Crystal & Symmetry & Case & Theory & Remark & Result & measured \\
\hline
ZrPd3B & Pm-3m & - & PBEsol+SOC & - & density of electronic states g(E) within roughly 0.2 eV on either side of the Fermi level 0.947 states/eV per atom & - \\
monoclinic InWO4 & C2/m, #12 & - & PET-OMat-S (machine-learned potential) & doubtful: it relaxed to a cell whose proportions differ from the given one's by over 8% & Voigt–Reuss–Hill shear modulus 75.98 GPa; VRH Young's modulus 200.1 GPa; max. Γ phonon freq. (computed cell) 770.6 cm^-1; Poisson's ratio (Hill) 0.317; longitudinal sound velocity vl (polycrystalline) 5.980 km s⁻¹; isotropic aggregate VS 3.099 km s⁻¹ & - \\
BaMgCu2Si2 & P-3m1 & - & HSE06 & - & calculated bandgap 0.00 eV & - \\
cubic PbRhZrLi & F-43m, #216 & - & BEEF-vdW & - & calculated Eg (direct) 1.668 eV & - \\
rhombohedral AlPd2Fe2 & R-3m, #166 & - & HSE06 & - & lowest ω_opt(Γ) (< 0 if imaginary) 87.84 cm^-1 & - \\
triclinic VCsOBrCl3 & P1, #1 & - & r2SCAN & - & lowest ω_opt(Γ) (< 0 if imaginary) 45.69 cm^-1 & - \\
SiGeO4 & Cc & - & r2SCAN & - & lowest ω_opt(Γ) (< 0 if imaginary) 30.03 cm^-1; mean electronic dielectric constant ε∞ 2.347; polarization-averaged long-wavelength refractive index 1.532 & - \\
InGa2PAs2 & Cm & - & LDA & - & calculated Eg (direct) 0.377 eV & - \\
hexagonal Zr2CSi & P6_3/mmc, #194 & - & PBEsol & - & ΔEf -0.86 eV per atom & - \\
AgBi3S6 & P-1 & - & LDA & without LO-TO splitting & maximum zone-center phonon frequency (no LO-TO splitting) 349 cm^-1 & - \\
chalcopyrite cadmium tin phosphide & - & shear strain of +2.25% between the [001] and [100] directions & r2SCAN & - & calculated bandgap 0.73 eV & CdSnP2 (chalcopyrite, I-42d): band gap 1.16 eV (300 K, direct, undoped) \\
tetragonal cadmium diarsenide & I4_122, #98 & biaxially strained by -4.5% in the (110) plane & PBEsol & - & lowest ω_opt(Γ) (< 0 if imaginary) 35.42 cm^-1 & - \\
Cd2Sn3O8 & C2/m & - & vdW-DF3-opt2 & - & cell volume per atom 13.8 Å³ per atom & - \\
monoclinic HgSr2O2Cl2 & C2/m, #12 & biaxially strained by +0.5% in the (001) plane & PBEsol & - & cell volume per atom 21.7 Å³ per atom & - \\
tetragonal Ti2Nb2GeSi & P4mm, #99 & - & HSE06 & - & bulk modulus B0 176 GPa & - \\
Gd5ScTeO12 & P1 & - & PBEsol & - & Sc–neighbour distance averaged over the 7 closest atoms 2.302 Å & - \\
Fe2Ni2Al & R-3m & - & LDA & - & net magnetization 1.08 μB/atom & - \\
monoclinic Al2Li2SSe3 & C2, #5 & - & r2SCAN+D3(BJ)-ATM & doubtful: it includes the strain energy of another functional's geometry & ΔEf -1.33 eV per atom & - \\
tetragonal potassium pentafluoroaluminate & P4/mmm, #123 & - & LDA & - & ΔEf -3.46 eV per atom & - \\
hexagonal Pt2Te & P6_3/mmc, #194 & uniaxial strain ∥ [1-100]: +3% & r2SCAN & - & cell volume per atom 19.7 Å³ per atom & - \\
tetragonal GaZn2La3 & P4/mmm, #123 & biaxially strained by +0.75% in the (100) plane & r2SCAN & - & cell volume per atom 26.8 Å³ per atom & - \\
rhombohedral ordered Si0.1Ge0.9 & R3m, #160 & - & r2SCAN & - & lowest ω_opt(Γ) (< 0 if imaginary) 49.62 cm^-1 & - \\
trigonal Pt3ZrS8 & P-3m1, #164 & - & r2SCAN+D3(BJ) & - & conduction-band effective mass 0.62 m₀ & - \\
chalcopyrite zinc silicon phosphide & I-42d, #122 & biaxially strained by +0.5% in the (001) plane & MACE-MPA-0+D3(BJ) (machine-learned potential) & - & energy difference ΔE with respect to the unstrained lattice 0.342 meV/atom; avg. in-plane stress (+ = tension) 0.571 GPa & - \\
Ag2CdZrS4 & I-42m & -1.5% biaxial strain in the (100) plane, other dimensions held & mBJ & - & calculated bandgap 1.88 eV & - \\
tetragonal AgCuAu6Sc4 & I4mm, #107 & - & WC & doubtful: it includes the strain energy of another functional's geometry & formation energy referenced to the P4mm phases of Sc2Au3Ag and Sc2Au3Cu 6.451 meV/atom & - \\
tetragonal VTa & P4/nmm, #129 & superlattice, 4/4 stacking & vdW-DF3-opt2 & - & density of electronic states g(E) within roughly 0.4 eV on either side of the Fermi level 1.410 states/eV per atom & - \\
monoclinic Pb2SiGe2 & Cm, #8 & - & BEEF-vdW & - & density of electronic states g(E) within roughly 0.2 eV on either side of the Fermi level 0.210 states/eV per atom & - \\
Ge3Si2 & R-3m & +4.5% biaxial strain in the (0001) plane, other dimensions held & PET-OMAD-S (machine-learned potential) & - & lowest ω_opt(Γ) (< 0 if imaginary) 52.69 cm^-1 & - \\
rhombohedral Al5P2AsSb2 & R3m, #160 & - & r2SCAN & - & ΔEf -0.46 eV per atom & - \\
tetragonal Tl2BaTe4 & P4/nbm, #125 & - & r2SCAN & - & cell volume per atom 39.3 Å³ per atom & - \\
CsYSe2 & R3m & on the lattice of CsScSe2 & HSE06 & - & calculated Eg (direct) 3.097 eV & - \\